{"compound": "Zr2Ti3CrN6", "space_group": "P-1, No. 2", "method": "GAM", "DOS within ~0.4 eV of EF [states/eV per atom]": 0.464, "DOS spin polarization near EF [%]": 4.68, "largest local magnetic moment (spin contribution) [μB]": 2.556}
{"compound": "Nb3V3Fe2", "space_group": "Fmmm, No. 69", "method": "OFR2", "remark": "doubtful: it includes the strain energy of another functional's geometry", "ΔE_mix vs. P4/mmm Nb3Fe and P4/mmm V3Fe [meV/atom]": 102.5}
{"compound": "Y5Te (110)", "space_group": "P4/mmm, No. 123", "system": "13.4 Å thick", "method": "LDA", "electron work function [eV]": 2.6}
{"compound": "strontium yttrium tantalate", "space_group": "I4/m, No. 87", "method": "HSE06", "ρ [g cm⁻³]": 6.373, "mean nearest-neighbor separation [Å]": 2.135, "unit-cell edge length a [Å]": 5.797, "lattice parameter c [Å]": 8.391, "average bond length from Sr to its 12 closest atoms [Å]": 2.938}
{"compound": "SnSbAs2", "space_group": "R3m, No. 160", "system": "bismuth atom occupying a tin lattice site (Bi_{Sn}), doped with 14.3% bismuth", "method": "r2SCAN+rVV10", "DOS within ~0.4 eV of EF [states/eV per atom]": 0.373}
{"compound": "NiAgCu4Al2 (11-20)", "space_group": "R3m, No. 160", "system": "4.1 Å thick", "method": "HSE06", "remark": "doubtful", "DOS within ~0.2 eV of EF [states/eV per atom]": 0.252}
{"compound": "Au7Zn2Ga2 (010)", "space_group": "Imm2, No. 44", "system": "6.2 Å thick", "method": "HISS", "DOS within ~0.2 eV of EF [states/eV per atom]": 0.223}
{"compound": "CsAuH3 (100)", "space_group": "I4/mmm, No. 139", "system": "6.2 Å thick", "method": "HSEsol", "CBM depth below vacuum [eV]": 1.7}
{"compound": "Sr2OTe", "space_group": "P4/nmm, No. 129", "system": "neutral interstitial oxygen (O_{i}), 32-atom simulation cell", "method": "HSE06", "theoretical widest gap in the density of states around EF [eV]": 2.571, "theoretical occupied-unoccupied gap [eV]": 2.571}
{"compound": "Be2Zn3SSe4", "space_group": "Cm, No. 8", "method": "PET-MAD-S 1.6+D3(BJ) (machine-learned potential)", "atomic volume [Å³/atom]": 19}
{"compound": "Zr3SnN (100)", "space_group": "Cmcm, No. 63", "system": "3.4 Å thick", "method": "r2SCAN+rVV10", "DOS within ~0.2 eV of EF [states/eV per atom]": 0.687}
{"compound": "Zr6GeBi2", "space_group": "P-62m", "system": "(10-10) surface, 19.8 Å film", "method": "r2SCAN+SOC", "electron work function [eV]": 3.7}
{"compound": "Ti2TaMo3", "space_group": "P3m1", "system": "(11-20) surface, 9.1 Å film", "method": "EAM (force field)", "E_surf [J/m^2]": 1.9}
{"compound": "SrRhAs", "space_group": "P2_13, No. 198", "method": "PBEsol", "B0 [GPa]": 83}
{"compound": "Hf3ZrSi8", "space_group": "Cm, No. 8", "method": "r2SCAN", "enthalpy of formation [eV atom⁻¹]": -0.6}
{"compound": "Ca2Cu4GeAs3", "space_group": "P-4m2", "system": "neutral As-on-Cu antisite (site 1 of 3), 30-atom cell", "method": "r2SCAN", "average outward displacement of the defect's nearest neighbors [Å]": 0.162, "maximum host-atom displacement [Å]": 0.164}